DFT results

Crystal	Symmetry	Case	Functional	Remark	Result
aqueous Zr-O scission with F⁻ as the etching species (Zr(OH)3-OZr(OH)3 cluster for ZrO2)	-	2 added explicit waters, c(etchant) = 1 mol/L, via initial addition of the new group to the metal	ωB97M-V/C-PCM//B3LYP-D4	this method missed its lab check; includes the metal's uptake of water; the metal may hold too few waters; forms with a further bridge, which can be much lower, were left out	Gibbs energy of the reactant complex relative to the separated reactants (25 °C) -71.7 kJ/mol; Gibbs energy of the first transition state relative to the separated reactants (Zr-F forms, 25 °C) -62.3 kJ/mol; Gibbs energy of the first intermediate relative to the separated reactants (with the bond whole and a new group other than water on the metal, 25 °C) -134.7 kJ/mol; Gibbs energy of the second transition state relative to the separated reactants (H transfer, 25 °C) -88.4 kJ/mol; Gibbs energy of the second intermediate relative to the separated reactants (with the bond whole and a new group other than water on the metal, 25 °C) -138.5 kJ/mol; Gibbs energy of the third transition state relative to the separated reactants (Zr-O breaks, 25 °C) -60.9 kJ/mol
RuCp2 adsorbed on GaAs(100)-(2×2), ending in As dimers with one H each	-	coverage 0.78 per nm², intact	RPBE-D3//r²SCAN+rVV10	not checked against measurements	adsorption energy (negative if bound) -0.65 eV
bond scission of adsorbed BF2 that gives BF* and F* on iridium (100)	-	-	rev-vdW-DF2	-	F-B distance in the transition state (breaking bond) 2.01 Å; magnitude of the transition state's imaginary frequency (rigid slab) 277 cm-1; net Bader charge on the adsorbate in the transition state -0.24 e; zero-point correction to the forward barrier -0.05 eV
hydrogenated amorphous silicon carbon nitride (SiCN:H) with 21 at.% H (model composition Si46N32C26H28)	-	reaction Si-H + HBr → Si-Br + H2 of one molecule with one Si-H bond, averaged over 3 representative bonds	r²SCAN on r²SCAN+rVV10 geometries	barely checked against measurements; the glass is a bond-switching model; this glass's gap and easiest reactions may be those of defects; probably about 0.2 eV too low, to judge by coupled cluster on molecules; many such bonds gave no path	transition-state energy (relative to the free gas and the empty glass) 1.66 eV; activation barrier (from the molecule's lowest state beside the bond) 0.66 eV
amorphous GaZnO_x (Ga/Zn = 1/2)	-	O atom (bonded to 2 Ga and 1 Zn; 2.81 Å from the defect) at an O vacancy (charge +2; the missing O was bonded to 1 Ga and 3 Zn; nearest metals Zn at 2.5 Å, Zn at 2.7 Å, Zn at 2.8 Å, Zn at 2.9 Å and Ga at 3.0 Å)	LAK on r²SCAN geometries	such values missed their lab check; a learned potential made the glass; includes a lasting rearrangement of the glass; the sign means little, as η is near 1	quadrupole coupling C_Q of ¹⁷O -4.30 MHz
monoclinic ZrO2	-	Ge substituting for Zr paired with Sc substituting for Zr, charge 0, spin 1/2, about C1 symmetry, nucleus: Zr with 7 O at 2.04 to 2.32 Å, 3.68 Å from the atom with the most spin	DD-PBE0 on HSE06 geometries	a lower, rearranged state exists; the isotropic part lacks core polarization	axial ⁹¹Zr hyperfine coupling b (A∥ = a + 2b) -1.13 MHz
Si–N scission of a water-solvated silicon nitride cluster (Si(NH2)(OH)2-NHSiH3) by H3PO4 in combination with the H3O⁺ cation	-	extra explicit H2O: 3, etchant: 1 mol/L, preassociated, mechanism: associative	B3LYP-D4/C-PCM	this method missed its lab check; probably overstates the barrier, as another protonated group would leave first; ωB97M-V's Si-N barriers are far below those from measured etch rates	Gibbs energy rise at 25 °C (between the two points that set ωB97M-V's barrier) 13.3 kJ/mol
a-InGaZnO (In:Ga:Zn = 4:1:1)	-	O atom (bonded to 2 In, 1 Ga and 1 Zn; 3.52 Å from the defect) at an O vacancy (charge 0; the missing O was bonded to 2 In, 1 Ga and 1 Zn; nearest metals Zn at 1.7 Å, Ga at 1.7 Å, In at 2.4 Å, In at 2.4 Å and Ga at 3.3 Å)	r2SCAN	not checked against measurements; a learned potential made the glass; with the core hole its sign may differ	initial-state O 1s binding-energy shift (relative to its element's mean in the defect-free film) 0.55 eV; initial-state O 1s binding-energy shift (relative to the same atom without the defect) 0.01 eV
gas-phase dissociative ionization e⁻ + MnEt(CO)5 → MnEt(CO)4⁺ + CO + 2 e⁻	-	-	r²SCAN-D4//ωB97X-D3(BJ)	not checked against measurements; the double hybrid and the other functionals disagree	thermochemical threshold energy at 0 K 9.21 eV
InAlP2	P-4m2	Pd on Al's site, in the growth that favours it most, with chemical potentials relative to the elements of -0.79 eV for Pd and -1.14 eV for Al	r²SCAN with HSE06 band edges	not checked against measurements	formation energy with Fermi level at valence band top (charge -3) 7.01 eV; formation energy with Fermi level in mid gap 1.93 eV
Sr-site-substituted SrTiO3 in the perovskite structure (4 Ba per 8 f.u.)	-	one quasi-random cell, (110) film clamped to the lattice of SrRuO3, space group Ama2, pseudocubic axes a ≤ b	r²SCAN+rVV10	not checked against measurements; functionals give different space groups; for one orientation of the dopants; the cell is polar, so this may be a frozen ferroelectric's response; omits the quantum motion that keeps real SrTiO3 non-polar; includes local shifts around the defects	ionic polarization from formal charges 16.3 μC/cm²
γ-InSe in space group R3m with N on 3.12% of its Se sites, N(N) = 5.3×10²⁰ cm⁻³	-	bulk layered crystal, periodic array of neutral dopants, site beside 3 In (in its layer's upper half, along z), at the undoped r2SCAN+rVV10 lattice, site symmetry 3m	r²SCAN+rVV10	not checked against measurements; another form is close in energy, and other methods may prefer it	mean nearest-neighbor distance of N 2.139 Å; displacement of N from the lattice site 0.68 Å; magnetic moment per dopant 0.95 μB; mean nearest-neighbor distance of the replaced atom in the undoped host 2.645 Å; mean linear lattice strain if the cell were freed -0.375 %; lattice strain along c if the cell were freed -0.420 %
pristine TiN(100)	-	ordered monolayer of the carboxylic acid C12H22O2 (R-COOH → RCOO* + ½ H2, R = undec-10-enyl)	rev-vdW-DF2	this kind of calculation missed its lab check	packing density with the lowest energy per molecule (out of 3.2, 3.74 and 4.48) 4.48 molecules/nm²
Hf0.5Zr0.5O2/SiO2/Si(001)	-	O atom (bonded to 2 Si at 1.62 to 1.69 Å with an angle of 158°; 2.4 Å from the defect's centre; 2.2 Å into the amorphous SiO2 from the SiO2/Hf0.5Zr0.5O2 interface nearest the channel's lower face) at an O vacancy (charge 0; 0.1 Å into the amorphous Hf0.5Zr0.5O2 from the SiO2/Hf0.5Zr0.5O2 interface nearest the channel's lower face) in a stack	PBEsol ΔSCF on HSE06 geometries	atoms' shifts narrowly missed their lab check; one small model of the interface	core-level O 1s binding-energy shift (relative to the mean line inside the amorphous SiO2 on the channel's upper face without the defect) -0.66 eV; initial-state part of the O 1s shift (relative to the mean line inside the amorphous SiO2 on the channel's upper face without the defect) -0.23 eV; final-state (screening) part of the O 1s shift (relative to the mean line inside the amorphous SiO2 on the channel's upper face without the defect) -0.43 eV
α-cristobalite SiO2(101) surface with 4.9 single silanol groups per nm²	-	band of the bend of OH bonded to Hf (the higher in wavenumber of 2 such; one mode per cell) at the reacting site after the step Hf-O-H* + SiMe3(NMe2) → Hf-O-SiMe3* + HNMe2 (earlier: HfCl4 binds at O-H and loses Cl as HCl, then H2O replaces the grafted group's Cl with OH, releasing HCl (three times)), computational cell 1.6 nm² in area	r²SCAN+rVV10	the product may have lower forms; less sure, as it couples to atoms that were held	share of the named motion in the band 75 %
Al monomer on bare InAs(110)	-	-	transition-state theory on rev-vdW-DF2 with r²SCAN+rVV10's prefactor	the same calculation in r2SCAN+rVV10 missed its lab check on barriers; the adatom is metastable, as it's lower once it enters or rearranges the surface	rate per path of hopping in the second easiest direction (25 °C) 17 s⁻¹; rate per path of hopping in the second easiest direction (100 °C) 3500 s⁻¹; rate per path of hopping in the second easiest direction (250 °C) 1.6e+06 s⁻¹; rate per path of hopping in the second easiest direction (400 °C) 4.5e+07 s⁻¹